DFT results

Formula  Symmetry  Case  Functional  Remark  Result
OH-terminated amorphous TiO2 (4.1 OH nm⁻²)  -  reaction Ru(EtCp)(NC4H4) → RuC11H13N(H)* (in which the surface's O-H bond parts, with what it took from the surface in brackets; Ru(EtCp)(NC4H4) = (ethylcyclopentadienyl)(pyrrolyl)ruthenium), lateral cell area 1.46 nm², under 10 Pa of gas  transition-state theory on ωB97M-V//r²SCAN+rVV10  r2SCAN+rVV10 missed its lab check on sticking probabilities; no saddle was found; one patch of a glass that a learned potential made; the product can fall back, so it assumes a further step that takes 1 s  base-10 logarithm of the per-site net rate in s⁻¹ at 150 °C, assuming no competing reactions -0.4; base-10 logarithm of the per-site net rate in s⁻¹ at 250 °C, assuming no competing reactions -0.3; base-10 logarithm of the per-site net rate in s⁻¹ at 350 °C, assuming no competing reactions -1.3; base-10 logarithm of the per-site net rate in s⁻¹ at 450 °C, assuming no competing reactions -3.1
one W atom on free-standing monolayer 1H-MoS2 with one S vacancy in the upper face, at 4% biaxial tension  -  where it lands from above, in a periodic sheet of 80 atoms  HSE06+rVV10 on r²SCAN+rVV10 geometries  -  E_HOMO − E_vac (atom side) -6.02 eV; LUMO energy relative to the vacuum level on the atom's side -5.02 eV
gas-phase dissociative ionization e⁻ + Ta(NtBu)Br2 → Ta(NtBu)Br⁺ + Br + 2 e⁻  -  -  ωB97M-V//ωB97X-D3(BJ)  not checked against measurements  reaction threshold energy from thermochemistry at 0 K 11.48 eV
gas-phase dissociative ionization e⁻ + NbO(OMe)2 → Nb(OMe)2⁺ + O + 2 e⁻  -  -  ωB97M-V//ωB97X-D3(BJ)  not checked against measurements; unsure, as CCSD(T) disagrees  reaction threshold energy from thermochemistry at 0 K 13.71 eV
amorphous In-Ga mixed oxide with a molar In-to-Ga ratio of 1:5  -  Ga atom (neighbours O at 1.80, 1.83, 1.88 and 1.89 Å; nearest metal Ga at 3.05 Å; 4.66 Å from the defect) at an O vacancy (charge +1; the missing O was bonded to 3 Ga; nearest metals Ga at 1.8 Å, Ga at 1.8 Å, Ga at 2.1 Å, Ga at 3.6 Å and Ga at 3.7 Å)  r2SCAN meta-GGA  not checked against measurements; a learned potential made the glass; this method's Ga and In couplings were 30 to 70% too small in two measured radicals; the isotropic part lacks core polarization; this form is never the stable one in HSE06  ⁶⁹Ga isotropic hyperfine coupling constant 91.7 MHz; smallest-magnitude ⁶⁹Ga A-tensor principal value 89.3 MHz; gallium-69 principal hyperfine parameter A of intermediate magnitude 89.8 MHz; largest-magnitude principal value of the ⁶⁹Ga hyperfine tensor 96.0 MHz
monoclinic HfO2  P21/c  Os on Hf's site, net spin 2 μB at charge +2 and 3 μB at charge +1  DD-r²SCAN + one-dimensional multiphonon theory with HSE06 coupling  a lower electronic state was found; the carrier changes its orbital on the way; the host also self-traps holes; from an extrapolated curve; other routes probably dominate; such values missed their lab check badly, and real capture can be far faster  direct multiphonon-emission cross section for valence-band hole capture at room temperature, q = +1 1.8e-18 cm²
(101) surface of α-cristobalite SiO2 with a single-silanol density of 4.9 nm⁻²  -  C atom (in C2H6Al; bonded to 3 H and Al; one of 2 alike) of the adsorbed product of the step O-SiMe3* + AlMe3 → O-AlMe2* + SiMe4 (earlier: SiMe3(NMe2) binds at O-H and loses NMe2 as HNMe2), adsorption density 0.61 nm⁻²  r²SCAN on r²SCAN+rVV10 geometries  the product may have lower forms  Bader charge on C in the ground state -0.71 e; final-state partial charge on C from Bader analysis, including the charge of the core hole -1.35 e; increase in the adsorbate's Bader electron population with the core hole (an overestimate of the charge transfer) 0.09; range (max − min) of C 1s shifts over like atoms in the initial-state approximation 0.05 eV
wurtzite-type AlN with lanthanum substituted on 8.33% of the cation sites  -  (0001) film, in-plane biaxial strain -3%, a single quasi-random Al44La4N48 configuration  r²SCAN+rVV10  this method missed its lab check  kt² 2.6 %
PbHfO3 (ilmenite type)  -  space group R-3, zero stress  r²SCAN+rVV10  not checked against measurements; the ilmenite-type cell's phonons weren't tested  length of the shortest cell axis 5.509 Å; length of the second-longest cell vector 5.509 Å; maximum cell edge length, max(a, b, c) 18.661 Å; cell volume per formula unit 81.74 Å³; max. displacement from ideal site 0.35 Å
the gas-phase dissociation GaF3(OMe2) → GaF3 + Me2O  -  -  PBE0-D3(BJ)//ωB97X-D3(BJ)  not checked against measurements  energy required to break the bond at T = 0 K 1.23 eV
the reaction Me-amd* + O* → CH3NC(CH3)NCH2* + OH* on Ru(0001)  -  Me-amd: N,N'-dimethylacetamidinate  harmonic transition-state theory on RPBE//rev-vdW-DF2  -  log10 of the site-normalized forward rate constant in s⁻¹ at unit coverages, 200 °C -0.5; log10 of the site-normalized forward rate constant in s⁻¹ at unit coverages, 300 °C 1.9; log10 of the site-normalized forward rate constant in s⁻¹ at unit coverages, 400 °C 3.6; 300 °C reverse rate constant per site at unit coverages, log10(k/s⁻¹) 4.2
Mg_Hf in a stack of (010)-oriented m-HfO2 between (001)-oriented TiN electrodes  -  in m-HfO2, 3.2 Å from the outermost atomic plane of the electrode at interface 1, coordinated by 7 O, 9.4×10¹³ cm⁻²  DFT (PBEsol)  one site in one model  number of electrons transferred from the defect to the electrode (Bader) -0.81; Bader partial charge of Mg 1.75 e
the aqueous oxidation of the Ge-Si bond of Ge(OSiH3)(SiH3)2-SiH3 (a cluster model of SiGe under its native oxide) by HO2⁻  -  3 further explicit waters, etchant at 1 mol/L, multistep oxidation  ωB97M-V/SMD//B3LYP-D4  this method missed its lab check  ΔG_RC relative to isolated reactants (T = 25 °C) 17.4 kJ/mol; G(first intermediate, adduct) − G(separated reactants) at 25 °C 1.2 kJ/mol; Gibbs energy of the second transition state relative to the separated reactants (Si-O forms and Ge-O breaks, 25 °C) 17.4 kJ/mol; Gibbs energy of the second intermediate relative to the separated reactants (with the bond whole, 25 °C) -3.3 kJ/mol; Gibbs energy of the third transition state relative to the separated reactants (Ge-O forms, Ge-Si breaks, O-O breaks and H transfer, 25 °C) 20.4 kJ/mol; ΔG of the product complex vs. separated reactants (25 °C) -437.8 kJ/mol
H-capped silicon (100)-(2×1) surface, one H on each atom of the dimers  -  reaction Si-H* + AcOH → Si-OAc* + H2 (AcOH = acetic acid), lateral cell area 1.18 nm², under 10 Pa of gas  transition-state theory on rev-vdW-DF2//r²SCAN+rVV10  this method missed its lab check on sticking probabilities  base-10 logarithm of the per-site net rate in s⁻¹ at 150 °C, assuming no competing reactions -8.0; base-10 logarithm of the per-site net rate in s⁻¹ at 250 °C, assuming no competing reactions -6.5; base-10 logarithm of the per-site net rate in s⁻¹ at 350 °C, assuming no competing reactions -5.4; base-10 logarithm of the per-site net rate in s⁻¹ at 450 °C, assuming no competing reactions -4.6
ZnInGaO4  R3m, rhombohedral  H in an interstitial position (H_{i}), ordered approximant, net defect charge +1 e, 1×10²⁶ defects/m³, e-ph scattering omitted  PBEsol (partly with r²SCAN force constants) + T-matrix and Boltzmann transport  the same calculation in r2SCAN missed its lab check on dopants that give free carriers; the defect's scattering is probably a little low; the real, disordered material conducts heat much less well; rough, as an atom is too loosely held to be harmonic  average phonon-defect scattering rate at 0.5 THz 0.13 ns⁻¹; average phonon-defect scattering rate at 1 THz 2.2 ns⁻¹; average phonon-defect scattering rate at 1.5 THz 24 ns⁻¹; average phonon-defect scattering rate at 2 THz 120 ns⁻¹; average phonon-defect scattering rate at 3 THz 71 ns⁻¹; average phonon-defect scattering rate at 4 THz 58 ns⁻¹
bare Ru(0001) versus amorphous SiO2 with 4.1 OH per nm²  -  initial uptake of MoCl5 after the inhibitor butanal (100 Pa; a full layer wherever it stays), precursor at 10 Pa  transition-state theory on rev-vdW-DF2//r²SCAN+rVV10 (no better than guessing on published processes)  this method missed its lab check on sticking probabilities; first steps on ideal surfaces, not a film's selectivity; one patch of a glass that a learned potential made; the slab has a lower form; this approach missed its lab check on selectivity; uptake on Ru(0001) is rough; uptake on SiO2 may be too low  log10 of the uptake rate ratio of Ru(0001) to SiO2 at 250 °C 2.0; log10 of the uptake rate ratio of Ru(0001) to SiO2 at 400 °C 2.5
CH2NH* → CH2* + NH* on Cu(111)  -  -  rev-vdW-DF2  -  stretched C-N bond length in the TS geometry (bond breaking) 2.08 Å; magnitude of the imaginary frequency at the transition state in the rigid-slab approximation 393 cm^-1; net atomic Bader charges summed over the adsorbate in the transition state -0.89 e; ΔE_ZPE‡ for the forward reaction -0.13 eV
OH-terminated amorphous Al2O3 (7.2 OH nm⁻²)  -  reaction O-H* + MoCl5 → O-MoCl4* + HCl at a full inhibitor layer of HCOOH (bound by HCOOH + OH* → CHO2* + H2O; 4.5 per nm²), 1.11 nm² surface unit cell  HSE06-D3(BJ)//r²SCAN+rVV10  not checked against measurements; an unconfirmed saddle; one patch of a glass that a learned potential made; other bonds change too; the slab has a lower form  E_TS − E(separated reactants) 0.65 eV; activation energy E_a referenced to the adsorbed state 2.12 eV; inhibitor-induced shift in transition-state energy (inhibited minus uninhibited surface, each at its best site) 2.09 eV
amorphous form of Ga2O3  -  Ga atom (bonded to 4 O; to 5 O without the defect; 2.38 Å from the defect) at an O vacancy (charge +2; the missing O was bonded to 3 Ga; nearest metals Ga at 2.4 Å, Ga at 2.4 Å, Ga at 3.0 Å, Ga at 3.2 Å and Ga at 3.5 Å)  LAK on r²SCAN geometries  such values missed their lab check; a learned potential made the glass; includes a lasting rearrangement of the glass; the sign means little, as η is near 1  C_Q (e²qQ/h) of ⁷¹Ga 21.9 MHz
the reaction SiIN(C(CH3)(NCH(CH3)2))(CH(CH3)2)* → SiN(C(CH3)(NCH(CH3)2))(CH(CH3)2)* + I* on Ni-terminated δ-Ni2Si(100) (axes b < a < c)  -  -  RPBE//rev-vdW-DF2  the barrier may be too low, as DFT didn't follow the whole path  forward activation barrier from the adsorbed reactant 0.01 eV
amorphous In-Ga mixed oxide with a molar In-to-Ga ratio of 1:1  -  O atom (bonded to 3 In and 1 Ga; to 2 In and 1 Ga without the defect; 3.92 Å from the defect) at an O vacancy (charge +2; the missing O was bonded to 2 In and 1 Ga; nearest metals In at 2.1 Å, In at 2.4 Å, Ga at 2.6 Å, Ga at 3.6 Å and In at 3.7 Å)  r2SCAN meta-GGA  such values missed their lab check; a learned potential made the glass; includes a lasting rearrangement of the glass  oxygen-17 quadrupolar coupling C_Q -1.72 MHz; EFG tensor asymmetry 0.84
an O vacancy near the interface of amorphous Al2O3 on amorphous InGaZn4O7  -  5.1 Å into the amorphous Al2O3 from interface 2, total charge 0, reaction: the O vacancy + H2 → 2 H on its cations  HISS  one path at one site in one model; not checked against measurements  FS energy referenced to the separated reactants, neutral site and gas-phase H2 -0.96 eV
an isolated pair of neutral Be and Mo atoms  -  lowest electronic state found, spin-unrestricted  scalar-relativistic Hartree-Fock  unlike r2SCAN's  number of unpaired electrons (n_α − n_β) at r = 1.4 Å 4; number of unpaired electrons (n_α − n_β) at r = 1.5 Å 4; number of unpaired electrons (n_α − n_β) at r = 1.8 Å 6
intermediate of the gas-phase reaction Al(CH3CH(CH3)O)(CH3)2 + Si(OH)3(Si(OH)3) → Al(Si(OH)3)(CH3)2 + Si(OH)3(OCH(CH3)2)  -  singlet, whose only reacting bonds are the old Al-O and the new Si-O; second reactant: a molecular model of an oxygen vacancy, which is an Si-Si bond; surface modeled: silica  PBE0-D3(BJ)//ωB97X-D3(BJ)  not checked against measurements  enthalpy relative to the separated reactants at 298 K -70.0 kJ/mol